Calculated properties

Task: estimate the HSE06 result for a (010)-oriented surface of orthorhombic FeCo2B (iron cobalt boride) (Pnma) (13.0 Å thick film) (remark: doubtful: it includes the strain energy of another functional's geometry).
Answer: surface energy γ 2.29 J/m2

Task: estimate the PBEsol result for orthorhombic ScInN2 (scandium indium nitride) (Pmc2_1) (remark: without LO-TO splitting).
Answer: highest optical phonon frequency at Γ 599 cm-1

Task: estimate the HSE06 result for As substituting for Sc in thortveitite-type Sc2Ge2O7 (C2/m) (1 in 6).
Answer: calculated largest gap near EF 5.300 eV and calculated energy gap between occupied and unoccupied states 5.300 eV

Task: estimate the PBEsol result for monoclinic Ta-Mn-Fe-Cd compound Ta2MnFe7Cd2 (Pm).
Answer: average volume per atom 12.8 Å^3/atom

Task: estimate the GAM result for trigonal GaAl2In3As3Sb3 (P31m).
Answer: average volume per atom 31.0 Å^3/atom

Task: estimate the r2SCAN result for a (110)-oriented slab of Pt-Pd-Zn compound Pt4Pd5Zn4 (≈14-Å-thick layer, indices in the ordered crystal's lattice basis).
Answer: average DOS within approximately ±0.2 eV of the Fermi level 0.551 states/eV per atom

Task: estimate the r2SCAN result for a (100)-oriented tetragonal Cu-Ga-Al compound Cu5GaAl2 surface (I4/mmm) (6.3 Å thick film).
Answer: surface energy γ 1.22 J/m2

Q: What does r2SCAN+SOC give for Pt5Pd3 (P4/mmm)?
A: The average DOS within approximately ±0.4 eV of the Fermi level is 1.411 states/eV per atom.

Q: What does r2SCAN give for SrCuMnSe3 (P21/m)?
A: The length of lattice vector a is 8.113 angstrom, the b is 3.977 angstrom and the lattice parameter c is 8.787 angstrom.

Task: estimate the PBEsol result for Ag at the Zn position (AgZn) in 2H-zinc(II) selenide (1-in-18 replacement) (remark: doubtful).
Answer: total spin moment ms of the cell 0.205 μ_B and largest atomic spin magnetic moment 0.028 μ_B

Task: estimate the LDA result for monoclinic Zn5MgSTe5 (Pm) (remark: doubtful: it includes the strain energy of another functional's geometry).
Answer: formation energy per atom -0.39 eV/atom

Q: What does HSE12s give for a (100)-oriented surface of tetragonal YSc2ZrSb2 (yttrium scandium zirconium antimonide) (I4mm) (4.2 Å thick film) (remark: doubtful: it includes the strain energy of another functional's geometry)?
A: The surface energy γ is 1.26 J/m2.